{"compound": "Mg4Ga2AsPN8", "space_group": "Pm", "method": "r²SCAN", "electron effective mass m* [mₑ]": 0.28}
{"compound": "LuAl2N3", "space_group": "Imm2", "method": "DFT-LDA", "electron effective mass m* [mₑ]": 0.47}
{"compound": "NBrCl", "space_group": "P-1", "method": "rVV10", "remark": "doubtful", "electron effective mass m* [mₑ]": 1.29}
{"compound": "MgNiO2", "space_group": "Pmmm", "method": "GGA-PBEsol", "electron effective mass m* [mₑ]": 1.04}
{"compound": "ordered Cs0.5Rb0.5In0.5Ga0.5O2", "space_group": "I-4", "method": "MGGAC", "electron effective mass m* [mₑ]": 0.39}
{"compound": "Cd2ZrO4", "space_group": "Imma", "method": "vdW-DF3-opt2", "electron effective mass m* [mₑ]": 0.30}
{"compound": "ordered Na2AuP0.5As0.5", "space_group": "Amm2", "method": "GGA-PBEsol", "remark": "doubtful: the gap is so narrow that the bands may be inverted", "electron effective mass m* [mₑ]": 0.15}
{"compound": "Ca3Ga2As4", "space_group": "C2/c", "method": "r²SCAN", "electron effective mass m* [mₑ]": 0.36}
{"compound": "Th4N4Cl3F", "space_group": "Cm", "method": "r²SCAN", "remark": "doubtful: two programs disagree under PBEsol", "electron effective mass m* [mₑ]": 1.16}
{"compound": "LaAuOSe", "space_group": "P4/nmm", "method": "DFT-LDA", "remark": "doubtful: the gap is so narrow that the bands may be inverted", "electron effective mass m* [mₑ]": 0.13}
{"compound": "Na2SrPbCl6", "space_group": "R3", "method": "r²SCAN", "electron effective mass m* [mₑ]": 1.26}
{"compound": "Pb2AlNbO6", "space_group": "Pmm2", "method": "DFT-LDA", "remark": "doubtful", "electron effective mass m* [mₑ]": 0.78}
{"compound": "MgCd6Se6Te", "space_group": "R3m", "method": "GGA-PBEsol", "electron effective mass m* [mₑ]": 0.06}
{"compound": "ordered Ga0.2Al0.8N", "space_group": "Immm", "method": "GGA-PBEsol", "electron effective mass m* [mₑ]": 0.52}
{"compound": "Sr2Hf2ZrO8", "space_group": "C2/m", "method": "rVV10", "electron effective mass m* [mₑ]": 1.29}
{"compound": "K2TlBiI4Br2", "space_group": "P1", "method": "GGA-PBEsol", "electron effective mass m* [mₑ]": 0.47}
{"compound": "Li4HgSb2", "space_group": "R-3m", "method": "AK13", "electron effective mass m* [mₑ]": 0.24}
{"compound": "PbZnSe2", "space_group": "P63mc", "method": "GGA-PBEsol", "electron effective mass m* [mₑ]": 0.86}
{"compound": "Na3Ca3P2Sb", "space_group": "P-62m", "method": "HSE", "electron effective mass m* [mₑ]": 0.21}
{"compound": "ordered Mg0.4Zn0.2Cd0.4S0.4Te0.6", "space_group": "Cm", "method": "GGA-PBEsol", "electron effective mass m* [mₑ]": 0.13}
{"compound": "CsKPdI3Cl", "space_group": "Pm", "method": "r²SCAN", "electron effective mass m* [mₑ]": 0.74}
{"compound": "BaCu2HfS4", "space_group": "I222", "method": "r²SCAN", "remark": "doubtful", "electron effective mass m* [mₑ]": 0.82}
{"compound": "ordered Ca0.8Ba0.2Te", "space_group": "I4/mmm", "method": "r²SCAN+rVV10", "electron effective mass m* [mₑ]": 0.37}
{"compound": "BaIn2PbO6", "space_group": "R-3", "method": "r²SCAN", "electron effective mass m* [mₑ]": 0.37}
{"compound": "Cs2CaI3Cl", "space_group": "Immm", "method": "DFT-LDA", "electron effective mass m* [mₑ]": 0.31}
{"compound": "Zn2PBr", "space_group": "I-42d", "method": "r²SCAN", "electron effective mass m* [mₑ]": 0.18}
{"compound": "ordered InSe0.75S0.25", "space_group": "Cm", "method": "DFT-LDA", "electron effective mass m* [mₑ]": 0.07}
{"compound": "ordered CsSr0.5Ca0.5Cl3", "space_group": "Fm-3m", "method": "GGA-PBEsol", "electron effective mass m* [mₑ]": 0.39}
{"compound": "BaPbCdO2Br2", "space_group": "Cm", "method": "GGA-PBEsol", "electron effective mass m* [mₑ]": 0.87}
{"compound": "NaLaBi2O6", "space_group": "R3", "method": "r²SCAN", "electron effective mass m* [mₑ]": 0.49}
{"compound": "GaAl2As2Sb", "space_group": "Imm2", "method": "r²SCAN+D4", "electron effective mass m* [mₑ]": 0.35}
{"compound": "MgGa2SnN4", "space_group": "I-42m", "method": "HSE", "electron effective mass m* [mₑ]": 0.18}